{"formula": "CrCo5Al6", "sg": "Cmmm", "xc": "r²SCAN", "magnetic moment per atom [Bohr magnetons per atom]": 0.34}
{"formula": "cubic perovskite KMnF3", "xc": "r2SCAN+U", "magnetic moment per atom [Bohr magnetons per atom]": 0.00}